{"compound": "amorphous InGaZnO4 (cooled at 3 K/ps)", "system": "O atom (bonded to 2 Ga and 1 Zn; 2.77 Å from the defect) at an O vacancy holding one H (charge +1; as H on metal; the missing O was bonded to 1 In, 1 Ga and 2 Zn; nearest metals Ga at 1.9 Å, Zn at 2.1 Å, Zn at 2.5 Å, In at 2.6 Å and Ga at 3.5 Å)", "method": "HSE06 on r2SCAN geometries", "remark": "such values missed their lab check; a learned potential made the glass", "¹⁷O quadrupolar coupling constant C_Q [MHz]": 4.52}